Computed values

We ran HSE06 on InGaAl4N4P2 (Cm) and found that its calculated band gap is 0.00 eV.
We ran r2SCAN on Li4Zr2Se3S3 (Cm, no. 8) and found that its calculated band gap is 1.47 eV.
When Sc4Ag4AlGa3 (Imm2) is calculated with optPBE-vdW, the calculated band gap is 0.00 eV.
When MoNb6Pd (I4/mmm, no. 139) is calculated with HSE06, the calculated band gap is 0.00 eV.
In the lab, TiRu (B2, Pm-3m) shows a band gap of 0 eV (a metal, no gap). When TiRu (Pnma) is calculated with HSE06, the calculated band gap is 0.00 eV.
We ran HSE06 on CsSrTlCl6 (P312) and found that its calculated band gap is 3.85 eV.
We ran HSE06 on FrLuTe2 (P63/mmc) and found that its calculated band gap is 2.08 eV.
When HfPt4S10 (C2/m) (on the lattice of HfSn4S10) is calculated with GW (G0W0@r2SCAN), the calculated band gap is 1.97 eV.
When half-Heusler TaRuSb (uniaxial [001] strain of +3.6%) is calculated with GLLB-SC, the calculated band gap is 1.16 eV.
When BaCaZnBi2 (Cmc2_1, no. 36) is calculated with HSE12, the calculated band gap is 0.59 eV.
When Mg2CdZnSe4 (R3m, no. 160) is calculated with PBEsol, the calculated band gap is 0.22 eV.
When CuHg2GaTe4 (Cm, no. 8) (cell parameters taken from CuHg2InTe4) is calculated with HSE06, the calculated band gap is 0.18 eV.
When MoPtAl2 (P4/mmm, no. 123) ((001) in-plane biaxial strain of -1%) is calculated with HSE06, the calculated band gap is 0.00 eV.
We ran M06-SX on Ba3Sc4O9 (R-3, no. 148) and found that its calculated band gap is 5.52 eV.
We ran HSEsol on Y6AlCr2N3 (C2/m, no. 12) (remark: not the ground state) and found that its calculated band gap is 0.00 eV.
When HfSi2GeO8 (Cmmm, no. 65) is calculated with HSE03, the calculated band gap is 4.82 eV.
When TaCu (P4/nmm, no. 129) is calculated with HSE06, the calculated band gap is 0.00 eV.
We ran r2SCAN+rVV10 on TiS (P6_3/mmc, no. 194) ((10-10) in-plane biaxial strain of -0.8%) and found that its calculated band gap is 0.00 eV.
When HfZrSi (P4/nmm, no. 129) is calculated with HISS, the calculated band gap is 0.00 eV.
When Zr2GeTiO8 (I-4) (on the lattice of Zr2GeSiO8) is calculated with HSE06, the calculated band gap is 5.07 eV.
When CN2OS2 (P2_12_12_1, no. 19) (at 1 GPa) is calculated with DD-r2SCANH, the calculated band gap is 4.47 eV.
We ran vdW-DF-cx on ScGa2Al2N5 (R3m) and found that its calculated band gap is 2.66 eV.
When Mo2WAl9 (Fmmm, no. 69) is calculated with HSE06, the calculated band gap is 0.00 eV.
When PbSi5C6 (Pmm2, no. 25) is calculated with HSE06, the calculated band gap is 1.50 eV.
We ran PBEsol on NaLiAu2Pb2Te4 (P2) (-3% uniaxial strain along [100]) and found that its calculated band gap is 0.57 eV.
When MnGa (P2_13, no. 198) (at 15 GPa) is calculated with HSE06, the calculated band gap is 0.00 eV.
We ran AM05 on Cu3Al (I4/mmm, no. 139) and found that its calculated band gap is 0.00 eV.
When PbSiO4 (Cmmm, no. 65) is calculated with GW (G0W0@HSE06), the calculated band gap is 1.85 eV.
We ran HSE06 on Ta5Fe (Cmmm, no. 65) and found that its calculated band gap is 0.00 eV.
We ran r2SCAN on BaCo2Ge2 (I4/mmm) and found that its calculated band gap is 0.00 eV.
We ran HISS on AuZn2Al6 (P-62m, no. 189) (cell parameters taken from NiZn2Al6) and found that its calculated band gap is 0.00 eV.
We ran revM06 on PbMg4Se5 (Imm2) and found that its calculated band gap is 3.47 eV.